Bi4P (space group I4/mmm) / DFT (PBE) / lattice parameter a: 3.659 Å / c lattice constant: 21.28 Å / density: 10.10 g cm⁻³ / mean nearest-neighbour distance: 3.206 Å
beta′-RuNb, -1.2% uniaxial strain parallel to [110] / DFT (PBEsol) / lattice parameter a: 3.019 Å / c lattice constant: 3.380 Å / density: 10.46 g cm⁻³ / mean nearest-neighbour distance: 2.707 Å / shortest Ru nearest-neighbour distance: 2.707 Å / longest Ru bond length in the first coordination shell: 3.380 Å [observed: unstrained RuNb (β' martensite, tetragonal, P4/mmm): a = 3.11 Å (intermediate-temperature phase)]
BaTaO3 (space group Pm-3m), -1.5% biaxial strain in the (111) plane / DFT (PBE) / lattice parameter a: 4.100 Å / density: 8.831 g cm⁻³ / mean nearest-neighbour distance: 2.214 Å / shortest Ba nearest-neighbour distance: 2.870 Å / longest Ba bond length in the first coordination shell: 2.928 Å / lattice strain Δd/d$_{0}$ of the (111) planes: 1.512 %
Bi$_{2}$SbGaTe$_{6}$ (space group No. 8), (100) in-plane biaxial strain of -1.5% / rev-vdW-DF2 / lattice parameter a: 20.87 Å / unit cell dimension b: 4.223 Å / c lattice constant: 7.377 Å / density: 7.099 g cm⁻³ / mean nearest-neighbour distance: 2.944 Å / shortest Sb nearest-neighbour distance: 2.952 Å
Pd3Cu3Ge2 (space group R-3m), at 4 GPa / DFT (PBE) / lattice parameter a: 4.227 Å / c lattice constant: 21.35 Å / density: 9.878 g cm⁻³ / mean nearest-neighbour distance: 2.570 Å
Ga$_{2}$SiO$_{5}$ (space group No. 62), (010) in-plane biaxial strain of -3% / DFT (PBE) / lattice parameter a: 7.783 Å / unit cell dimension b: 6.111 Å / c lattice constant: 7.571 Å / density: 4.566 g cm⁻³ / mean nearest-neighbour distance: 1.714 Å / shortest Ga nearest-neighbour distance: 1.795 Å
PbMg$_{2}$Si (space group No. 194) / DFT (PBEsol) / lattice parameter a: 4.958 Å / c lattice constant: 9.168 Å / density: 4.830 g cm⁻³ / mean nearest-neighbour distance: 2.947 Å
Co$_{2}$SiGe (space group No. 26), +1.6% uniaxial strain parallel to [100] / DFT (PBE) / lattice parameter a: 3.094 Å / unit cell dimension b: 6.052 Å / c lattice constant: 5.344 Å / density: 7.254 g cm⁻³ / mean nearest-neighbour distance: 2.311 Å / shortest Ge nearest-neighbour distance: 2.334 Å